Crystal & Case & Method & Remark & Removal energy (at the easiest site found, with any ligands taken from the surface) [eV] \\
\hline
H-saturated Si(110) (one H bonded to each top Si atom) after 4.8 HF per nm² have been adsorbed & removal of one surface atom as SiF3(g), 1.25 nm² cell & HSE06//r2SCAN+rVV10 & not checked against measurements; a rebuilt layer, which a real surface needn't reach; an upper bound & 2.76 \\
surface obtained by adsorbing 15.1 HCl per nm² on bare a-HfO₂ & removal of one surface atom as HfCl4(g), 1.20 nm² cell & RPBE//r2SCAN+rVV10 & not checked against measurements; a rebuilt layer, which a real surface needn't reach; an upper bound; one patch of a glass that a learned potential made & -0.31 \\
bare Al(100) & removal of one surface atom as Al(g), 1.27 nm² cell & rev-vdW-DF2//r2SCAN+rVV10 & not checked against measurements; an upper bound & 3.69 \\
O-covered Cu(110) at a coverage of 22.3 O atoms/nm², starting from the clean surface & removal of one surface atom as Cu(g), 0.72 nm² cell & r2SCAN+rVV10 & not checked against measurements; a rebuilt layer, which a real surface needn't reach; an upper bound; r2SCAN+rVV10's magnetism here may be an artefact & 4.75 \\
wurtzite ZnO(101̄0) (initially clean) at a coverage of 4.5 HCl/nm² & removal of one surface atom as ZnCl2(g), 1.34 nm² cell & r2SCAN+rVV10 & not checked against measurements; an upper bound & 3.51 \\
rearranged form of amorphous Al2O3 with F, after adsorbing 0.9 HF per nm² & removal of one surface atom as AlF3(g), 1.11 nm² cell & RPBE//r2SCAN+rVV10 & not checked against measurements; a rebuilt layer, which a real surface needn't reach; an upper bound; one patch of a glass that a learned potential made & 3.15 \\
m-ZrO₂(1̄11), clean before modification, with 5.3 O nm⁻² converted to 2 Br each & removal of one surface atom as ZrBr4(g), 1.33 nm² cell & RPBE//r2SCAN+rVV10 & not checked against measurements; a rebuilt layer, which a real surface needn't reach; an upper bound & 0.63 \\
4H-SiC(0001), with one H on each top Si atom, after adsorbing 8.1 H per nm² & removal of one surface atom as CH4(g), 0.98 nm² cell & RPBE//r2SCAN+rVV10 & not checked against measurements; a rebuilt layer, which a real surface needn't reach; an upper bound; on the hexagonally stacked one of this polytype's two terraces & 2.46 \\
initially bare NiO(100), after replacing 2.9 O per nm² by 2 Cl each & removal of one surface atom as NiCl2(g), 1.38 nm² cell & rev-vdW-DF2//r2SCAN+rVV10 & not checked against measurements; a rebuilt layer, which a real surface needn't reach; an upper bound & 2.02 \\
TiN(111), with a full layer of O in the places of the next N, after adsorbing 9.7 Cl per nm² & removal of one surface atom as Ti(g), 0.93 nm² cell & rev-vdW-DF2//r2SCAN+rVV10 & not checked against measurements; a rebuilt layer, which a real surface needn't reach; an upper bound & 13.21 \\
pristine rutile TiO₂(110) after adsorption of 1.7 HCl/nm² & removal of one surface atom as H2O(g), 1.15 nm² cell & HSE06//r2SCAN+rVV10 & not checked against measurements; an upper bound; sensitive to the slab's thickness & 2.69 \\
initially bare Si0.5Ge0.5(100), with buckled dimers (p(2×2)), after adsorbing 13.1 F per nm² & removal of one surface atom as GeF4(g), 1.23 nm² cell & HSE06//r2SCAN+rVV10 & not checked against measurements; a rebuilt layer, which a real surface needn't reach; an upper bound; one random arrangement of the alloy & 4.41 \\
HCl-covered GaN(101̄0) (6.1 HCl/nm², initially bare) & removal of one surface atom as NH3(g), 0.99 nm² cell & rev-vdW-DF2//r2SCAN+rVV10 & not checked against measurements; an upper bound & 4.29 \\
initially bare C-type (bixbyite) In₂O₃(111) after HCl adsorption to a surface coverage of 3.4 per square nanometer & removal of one surface atom as InCl3(g), 1.78 nm² cell & r2SCAN+rVV10 & not checked against measurements; an upper bound & 4.12 \\
Br-adsorbed Ge(100) (θ = 9.4 Br/nm², clean starting surface: p(2×2), buckled dimers) & removal of one surface atom as GeBr4(g), 1.28 nm² cell & HSE06//r2SCAN+rVV10 & not checked against measurements; a rebuilt layer, which a real surface needn't reach; an upper bound & -0.59 \\
clean RuAl(110) surface after uptake of 23.9 F atoms/nm² & removal of one surface atom as Ru(g), 1.00 nm² cell & r2SCAN+rVV10 & not checked against measurements; a rebuilt layer, which a real surface needn't reach; an upper bound; r2SCAN+rVV10's magnetism here may be an artefact & 6.32 \\
β-Si3N4(0001) with 6.0 NH2 and 6.0 NH per nm², after adsorbing 0.7 HCl per nm² & removal of one surface atom as NH3(g), 1.50 nm² cell & rev-vdW-DF2//r2SCAN+rVV10 & not checked against measurements; an upper bound & 0.57 \\